GaVC2 (Cm), +3% biaxial strain in the (001) plane; DFT (PBEsol); calculated band gap: 0.32 eV
w-boron nitride (P6_3mc); GW (G0W0 from PBE); calculated band gap: 6.73 eV; vs expt.: BN (phase not stated): band gap = 6.4 eV (300 K, indirect)
MgSnS2 (P4mm); HSE06@PBE; calculated band gap: 1.30 eV
lithium tantalate (LiTaO3) (Pnma); HSE06@PBE; calculated band gap: 4.33 eV; vs expt.: LiTaO3 (R3c): band gap = 4.7 eV
B5AlN6 (R3); GW (G0W0 from PBEsol); calculated band gap: 6.75 eV
SnSi2CGe2 (P3m1), +1% biaxial strain in the (0001) plane; hybrid DFT (HSE06); calculated band gap: 0.00 eV
ordered PbZr0.5Ti0.5O3 (Imm2); HSEsol; calculated band gap: 3.88 eV
orthorhombic tridymite (silica) (C222_1), +1.5% (001) biaxial strain, out-of-plane dimension fixed; DFT (PBE); calculated band gap: 5.59 eV; vs expt.: unstrained SiO2 (amorphous): band gap = 8.9 eV (approximate)